DFT results

When rhombohedral ScWN3 in R3c is calculated with r2SCAN, averaged at 300 K, over all directions, the average hole effective mass is 1.79 m_e.

When rhombohedral MgSb2Te4 in R-3m is calculated with r2SCAN+rVV10, averaged at 300 K, the average hole effective mass is 0.44 m_e.

When rhombohedral CdClF in R-3m is calculated with r2SCAN+rVV10, averaged at 300 K, the average hole effective mass is 3.13 m_e.

When orthorhombic AuAsS in Pca2_1 is calculated with r2SCAN+rVV10, averaged at 300 K, the average hole effective mass is 0.55 m_e.

We ran r2SCAN+rVV10, averaged at 300 K on orthorhombic CdNbO3Cl in Pnma and found that its average hole effective mass is 8.38 m_e.

When rhombohedral Cd4ZnS5 in R3m is calculated with r2SCAN+rVV10, without spin-orbit coupling, averaged at 300 K, over all directions, the average hole effective mass is 1.005 m_e.

We ran r2SCAN+U+rVV10, without spin-orbit coupling, averaged at 300 K, over all directions on rhombohedral magnesium fluorotitanate (MgTiF6) in R-3 and found that its average hole effective mass is 12.75 m_e.